First-principles data

Compound; Space group; System; Functional; Calculated band gap [eV]; lab value
Al4NiPtCu2; No. 123; -; optPBE-vdW; 0.0; -
chalcopyrite AlCuSe2; -; -; r²SCAN; 1.5; band gap 2.67 eV (direct)
PtPdV; No. 47; -; r²SCAN+SOC; 0.0; -
Ni5Pd4CoFe; No. 8; under biaxial strain of +3% in the (001) plane; HSE06; 0.0; -
GaRh2Mn; No. 139; -; PBEsol+SOC; 0.0; -
AlB2N3; No. 36; -; PBEsol; 4.8; -
HfOI2; No. 160; at 0.5 gigapascals; HSE03; 1.6; -
Al5W; No. 155; under biaxial strain of +2% in the (10-10) plane; r²SCAN+SOC; 0.0; -